Compound & System & Theory & Remark & s contribution to the local spin moment in the PAW sphere [electrons] & p-projected spin density integrated over the atomic PAW sphere [electrons] & Local d spin magnetization in the PAW sphere [electrons] \\
\hline
amorphous phase of InGaZnO₄ (270 K/ps quench) & In atom (neighbours O at 2.11, 2.16, 2.21 and 2.23 Å; nearest metal Zn at 2.86 Å; 3.44 Å from the defect) with the most spin in its sphere at an O vacancy holding one H (charge 0; as H on metal; the missing O was bonded to 1 In and 2 Ga; nearest metals Ga at 1.7 Å, Ga at 1.7 Å, Zn at 2.9 Å, In at 3.4 Å and Zn at 3.5 Å) & HSE06 on r2SCAN geometries & a learned potential made the glass; this form is never the stable one in HSE06 & 0.143 & 0.073 & 0.011 \\
amorphous In-Ga-Zn oxide (In:Ga:Zn = 2:1:1) & In atom (neighbours O at 2.09, 2.10, 2.10, 2.14 and 2.17 Å; nearest metal Zn at 3.02 Å; 4.47 Å from the defect) at an O vacancy holding one H (charge 0; as H on metal; the missing O was bonded to 1 In, 1 Ga and 1 Zn; nearest metals Ga at 1.7 Å, Zn at 1.9 Å, In at 2.5 Å, In at 3.7 Å and In at 3.9 Å) & r2SCAN & a learned potential made the glass; it may ionize in a larger cell; this form is never the stable one in HSE06 & 0.002 & 0.001 & 0.001 \\
amorphous oxide of Ga and Zn in the atomic ratio 1:5 & Ga atom (neighbours O at 1.81, 1.82, 1.88 and 1.90 Å; nearest metal Zn at 2.83 Å; 3.18 Å from the defect) at an O vacancy (charge +1; the missing O was bonded to 1 Ga and 3 Zn; nearest metals Ga at 1.7 Å, Zn at 2.0 Å, Zn at 2.6 Å, Zn at 2.8 Å and Ga at 3.2 Å) & LAK on r2SCAN geometries & a learned potential made the glass; this form is never the stable one in HSE06 & -0.002 & -0.002 & 0.001 \\
amorphous oxide of In and Ga in the atomic ratio 1:2 & Ga atom (neighbours O at 1.87, 1.88 and 1.95 Å; H at 2.19 Å; nearest metal Ga at 2.72 Å; 1.77 Å from the defect) with the most spin in its sphere at an O vacancy holding one H (charge 0; as H on metal; the missing O was bonded to 2 In and 2 Ga; nearest metals Ga at 1.8 Å, In at 2.0 Å, In at 2.3 Å, Ga at 2.5 Å and Ga at 3.7 Å) & r2SCAN & a learned potential made the glass; it may ionize in a larger cell; this form is never the stable one in HSE06 & 0.188 & 0.119 & 0.001 \\